{"compound": "amorphous InGaZnO4 of low density (5.24 g/cm³)", "system": "O atom (bonded to 1 In and 2 Ga; 3.43 Å from the defect) at interstitial H (charge -1; as H on metal; nearest metals In at 1.7 Å, Ga at 2.7 Å, Zn at 3.0 Å, Zn at 3.3 Å and Ga at 3.5 Å)", "method": "LAK on r2SCAN geometries", "remark": "such values missed their lab check; a learned potential made the glass; usually not the lowest form at this charge", "¹⁷O quadrupolar coupling constant C_Q [MHz]": 5.35}